According to r2SCAN meta-GGA, SrZrBiSbO8 [Cm] has a theoretical VBM–CBM gap of 0.84 eV. According to r2SCAN meta-GGA, GaIn3P2Sb2 [Pm] has a density of states within about 0.2 eV of the Fermi energy of 0.067 states/eV per atom. At the PET-OMAD-S (machine-learned potential) level, Ti3InN [Pm-3m] shows a formation enthalpy of -1.01 eV atom⁻¹. According to r2SCAN meta-GGA, ZrSrTeO6 [P312] (at a pressure of 3 GPa) has an electron band mass of 0.58 mₑ. According to r2SCAN meta-GGA, Ba3RuS6 [R-3c] has an average volume per atom of 28.0 Å3/atom. According to HSE06 hybrid DFT, CsMg3ZnPAs2 [Pmm2] has a theoretical E_g^dir of 1.779 eV, a direction-averaged hole mass m_h (harmonic mean) of 0.440 mₑ and an optical transition energy (median) of 4.764 eV. According to PET-OMAD-S (machine-learned potential), Rh5Hf [Cmmm] (-0.5% (001) biaxial strain) has an average volume per atom of 14.3 Å3/atom. At the HSE06 hybrid DFT level, Hg2ZnMgSeTe3 [Amm2] shows an average volume per atom of 31.5 Å3/atom. At the HSE06 hybrid DFT level, CoCaS2O8 [C2/m] (+0.5% uniaxial deformation along [100]) shows a largest single-site spin moment (m_max) of 2.771 Bohr magnetons, an E(ε) − E(0) of 0.007 meV atom⁻¹ and a stress along the uniaxial loading direction (positive for tension) of 0.389 GPa. At the PET-MAD-S 1.6 (machine-learned potential) level, InSc3S6 [Cmc21] shows a formation enthalpy of -1.77 eV atom⁻¹. At the PET-OMat-S (machine-learned potential) level, Au3RuMg4 [P4/mmm] shows a lowest zone-center optical phonon frequency (negative if imaginary) of 49.11 cm-1. According to HSE06 hybrid DFT, Ni2PdLu3 [P4/mmm] (+2% biaxial strain parallel to (100), zero out-of-plane strain) has a theoretical VBM–CBM gap of 0.00 eV. At the vdW-DF-cx level, Ga4Ta2Sc [I4/mmm] (at the lattice parameters of ScV2Ga4) shows a theoretical VBM–CBM gap of 0.00 eV. According to GLLB-SC, PdSrF6 [R-3] has a theoretical VBM–CBM gap of 4.15 eV. At the rVV10 level, NbTaPtTe6 [Cm] (+3% (001) biaxial strain) shows a density of states within about 0.2 eV of the Fermi energy of 0.301 states/eV per atom, an E(ε) − E(0) of 10.61 meV atom⁻¹ and a direction-averaged in-plane stress σ_ip (positive for tension) of 1.855 GPa. At the r2SCAN meta-GGA level, Co3Ni [I4/mmm] (at 2 GPa) shows an average volume per atom of 10.6 Å3/atom. At the DFT (PBEsol) level, Ti7Mn2 [C2/m] (+1.6% biaxial strain in the (001) plane) shows an average volume per atom of 15.1 Å3/atom. According to r2SCAN meta-GGA, InB3P2Sb2 [Cmm2] has an average volume per atom of 18.9 Å3/atom. At the EAM (force field) level, NiCo4 [Immm] shows a polycrystalline shear modulus in the Voigt-Reuss-Hill approximation of 91.18 GPa, a VRH-averaged elastic modulus E of 240.3 GPa, a ν_VRH of 0.318, a longitudinal sound speed in the polycrystalline material of 6.379 km/s, an aggregate shear-wave velocity V_S of 3.296 km/s and a Debye temperature Θ_D from the average sound velocity of 484.6 K. According to HSE06 hybrid DFT, Rb3CsP2Br10 [Pmm2] (at the lattice parameters of CsRb3P2Cl10) has a bulk modulus B of 21 GPa. According to DFT-LDA, In2Ge2O7 [C2/m] (at a pressure of 9 GPa) has an electron band mass of 0.26 mₑ. At the r2SCAN meta-GGA level, BiIn5Cu2Ni2 [P3m1] shows a theoretical VBM–CBM gap of 0.00 eV. According to r2SCAN50, UCs2O4 [Cmmm] has a theoretical VBM–CBM gap of 7.32 eV. According to DFT (PBEsol), SnCuPd2 [Fm-3m] (at the lattice parameters of Ni2CuSn) has a theoretical VBM–CBM gap of 0.00 eV.